DFT results

Formula; Symmetry; Functional; Volume [Å³ per atom]
NdRhGe2; Cmcm; r²SCAN; 20.0